According to optB88-vdW, Li<sub>2</sub>TiSe<sub>3</sub> (Imm2) (remark: doubtful) has a mean electron effective mass of 1.83 m_e.
According to DFT (r2SCAN), D019 Fe<sub>3</sub>Ga (P6<sub>3</sub>/mmc) (uniaxial strain ∥ [0001]: +1.6%) has a net magnetic moment of 1.85 μB/atom.
According to DFT (PBEsol), GaAl3BAs5 (R3m) (-1.5% biaxial strain in the (0001) plane) has a volume of 20.5 Å³/atom.
According to PET-OMAD-S (machine-learned potential), CaSb<sub>2</sub> (Cmcm) (remark: without LO-TO splitting) has a highest zone-center phonon frequency of 194 cm-1.
According to BEEF-vdW, CaPd<sub>2</sub>AsP<sub>3</sub> (Imm2) (+2.4% (001) biaxial strain) has an energy relative to the unstrained cell of 11.33 meV/atom and a mean in-plane stress, positive in tension of 3.512 GPa.
At the hybrid DFT (HSE06) level, Ir<sub>3</sub>Ga<sub>2</sub>Al (P4/mmm) (-0.75% (001) biaxial strain) (remark: doubtful: the average over energy may be far from the value at the Fermi level itself, and can even change the other way) shows a density of states within about 0.2 eV of the Fermi level of 0.229 states/eV per atom.
At the HISS level, GeSb<sub>3</sub> (R-3m) shows a theoretical band gap of 0.00 eV.
At the DFT (PBEsol) level, NbMo4Si (Amm2) (+2% uniaxial strain along [001]) shows a volume of 15.2 Å³/atom.